Simulation summary

SnIn2Ca3 (Cmmm) by r2SCAN meta-GGA -> per-atom electron population of the occupied In(5s) states 1.6, centroid of the occupied In 5s PDOS (EF = 0) -5.38 eV, per-atom electron population of the occupied In(5p) states 2.7, centroid of the occupied In 5p PDOS (EF = 0) -1.78 eV, per-atom electron population of the occupied Sn(5s) states 1.7, centroid of the occupied Sn 5s PDOS (EF = 0) -7.19 eV
CaBa2Cl6 (Immm) by r2SCAN+rVV10 -> per-atom electron population of the occupied Ba(5p) states 6.0, VBM-referenced center of mass of the occupied Ba 5p partial DOS -10.35 eV, per-atom electron population of the occupied Cl(3p) states 5.8, VBM-referenced center of mass of the occupied Cl 3p partial DOS -1.20 eV
TmFeO3 (P63cm) by HSE06 hybrid DFT (remark: 4f levels left out) -> computed smallest direct band-gap energy Eg,dir 3.05 eV
Ir3Co3Ti2 (Pmmm), 193Ir Mössbauer effect by r2SCAN meta-GGA -> average Mössbauer isomer shift (IS) referenced to iridium metal 1.25 mm/s